Q: What does r2SCAN+D3(BJ)-ATM give for Rb3K3OSe2 (space group Fmm2)?
A: The m_h* (harmonic average over directions) is 0.818 mₑ.

Q: What does r²SCAN give for Ge5SSe2Te2 (space group R3m) (remark: doubtful: it relaxed to a cell whose proportions differ from the given one's by over 8%)?
A: The m_h* (harmonic average over directions) is 0.570 mₑ, the G_VRH is 21.59 GPa, the E_Hill is 53.00 GPa, the second-order elastic constant C11 is 94.32 GPa and the second-order elastic constant C12 is 28.23 GPa.